Computed values

a-Ge39Se28Te33 by r2SCAN with HSE06's shift (remark: a learned potential made the glass) -> n at 1550 nm 3.713
a-Nb0.58Si0.42O2.29 by r2SCAN with HSE06's shift (remark: a learned potential made the glass) -> calculated Eg (Tauc) 4.472 eV, n at 633 nm 1.839